[the learned potential PET-MAD, at its own relaxed structure and not DFT's] NaSc2SbO6 in Cmcm: MLIP-relaxed volume = 14.74 Å³/atom, MLIP formation energy (MLIP-relaxed structures) = -2.698 eV/atom, MLIP energy above competing phases (MLIP-relaxed structures) = 130 meV/atom
[r2SCAN+rVV10] yttrium gold telluride (YAuTe2) in C2/m: cell volume per atom = 32.5 Å³/atom
[PET-MAD] lithium zirconium osmium silicide (LiZr2Os3Si3) in Amm2, (131) slab: MLIP molecular adsorption energy of N2 (MLIP-relaxed structures) = -1.23 eV
[DFT (r2SCAN)] intermetallic GdGaAl in P-6m2: D_calc = 6.45 g cm⁻³, decomposition energy (negative if stable) = 28 meV/atom, cohesion energy = 4.11 eV/atom, Fermi-level density of states = 0.41 per eV per atom
[DFT (r2SCAN)] neodymium rhodium antimonide (NdRh2Sb2) in P4/nmm (remark: 4f moments left out; the magnetic order is undecided): largest atomic magnetic moment = 0.36 Bohr magnetons, saturation magnetisation μ_0M_s = 0.04 T, absolute DOS spin polarization at E_F = 3 %, E(lowest non-FM order) − E(FM) = 0.0 meV per magnetic atom
[r2SCAN+rVV10] silver scandium titanium sulfide (AgScTiS4) in Imma: net magnetization = 0.00 Bohr magnetons per atom
[r2SCAN+rVV10] lead titanium oxide (PbTi3O8) in P-421m: cell volume per atom = 11.2 Å³/atom
[r2SCAN+rVV10] barium strontium antimonide (BaSrSb) in I4/mmm, (101) slab: γ_surf = 0.62 J/m²